Compound	Theory	Remark	Thermodynamic threshold energy at 0 K [eV]
the gas-phase dissociative ionization e⁻ + FNO2 → FNO⁺ (as loosely held pieces) + O + 2 e⁻	B2GP-PLYP-D3(BJ)//ωB97X-D3(BJ)	not checked against measurements	14.55